At the r2SCAN level, Cu₃Ir₄Ge₂ (space group P3̄m1, #164) (at the lattice parameters of Cu₃Co₄Ge₂) shows a lowest q = 0 optical phonon frequency ν_opt (minus sign if imaginary) of 102.8 cm-1.
At the vdW-DF2 level, Ti₂W (space group I4/mmm, #139) (+1.5% equibiaxial strain in (001)) shows a lowest q = 0 optical phonon frequency ν_opt (minus sign if imaginary) of 153.3 cm-1.
According to r2SCAN, strontium orthogermanate (space group I4/mmm, #139) (+2% equibiaxial strain in (001)) has a lowest q = 0 optical phonon frequency ν_opt (minus sign if imaginary) of 123.2 cm-1, a direction-averaged optical dielectric constant of 3.754, a n∞ (orientational average) of 1.938 and a ne − no of -0.014.
At the WC level, L12 titanium trialuminide (space group Pm3̄m, #221) (+1% equibiaxial strain in (001)) shows a lowest q = 0 optical phonon frequency ν_opt (minus sign if imaginary) of 248.7 cm-1.
At the PBEsol level, Sr₂Al₂O₅ (space group C2/m, #12) shows a lowest q = 0 optical phonon frequency ν_opt (minus sign if imaginary) of 106.5 cm-1, a direction-averaged optical dielectric constant of 3.515 and a n∞ (orientational average) of 1.875.
At the PET-OMAD-S (machine-learned potential) level, BeCdSn₂Sb₄ (space group I4̄, #82) shows a lowest q = 0 optical phonon frequency ν_opt (minus sign if imaginary) of 43.57 cm-1.
At the MACE-MPA-0 (machine-learned potential) level, Zr2Ru3GeSi3 (space group Amm2) shows a lowest q = 0 optical phonon frequency ν_opt (minus sign if imaginary) of 68.36 cm-1.
At the PBEsol level, tin dioxide (space group Pbca, #61) shows a lowest q = 0 optical phonon frequency ν_opt (minus sign if imaginary) of 93.13 cm-1.
At the r2SCAN level, In₂BiAs (space group I4̄2d, #122) shows a lowest q = 0 optical phonon frequency ν_opt (minus sign if imaginary) of 33.39 cm-1, an orientation-averaged phonon thermal conductivity at room temperature of 5.322 W/m-K, a lattice contribution to the thermal conductivity normal to the c axis at room temperature of 5.341 W/m-K, a c-axis component of the lattice thermal conductivity tensor at room temperature of 5.283 W/m-K and a Tr(κL)/3 at room temperature with zero isotopic mass variance of 5.324 W/m-K.
At the PET-OMAD-S (machine-learned potential) level, Sn2Si3Ge5 (space group R3m) shows a lowest q = 0 optical phonon frequency ν_opt (minus sign if imaginary) of 32.24 cm-1.
At the PBEsol level, Na2SnTeO6 (space group R3) (+1% uniaxial strain along [0001]) shows a lowest q = 0 optical phonon frequency ν_opt (minus sign if imaginary) of 136.6 cm-1, a direction-averaged optical dielectric constant of 3.330, a n∞ (orientational average) of 1.825 and a ne − no of -0.228.
At the r2SCAN level, LaNiO₃ (space group Imma, #74) shows a lowest q = 0 optical phonon frequency ν_opt (minus sign if imaginary) of 59.11 cm-1.
According to PET-OMat-S (machine-learned potential), In3BN3P (space group P3m1) has a lowest q = 0 optical phonon frequency ν_opt (minus sign if imaginary) of 59.78 cm-1.
According to PBEsol, Y₂Ag₂Se₃S (space group Cm, #8) (at p = 2 GPa) has a lowest q = 0 optical phonon frequency ν_opt (minus sign if imaginary) of 56.28 cm-1, a direction-averaged optical dielectric constant of 8.744 and a n∞ (orientational average) of 2.957.
According to PBEsol, NbPt2 (space group Immm) (-0.8% biaxial strain in the (001) plane) has a lowest q = 0 optical phonon frequency ν_opt (minus sign if imaginary) of 111.4 cm-1.
According to MACE-MPA-0 (machine-learned potential), CaY₂SnO₆ (space group R3, #146) has a lowest q = 0 optical phonon frequency ν_opt (minus sign if imaginary) of 139.6 cm-1.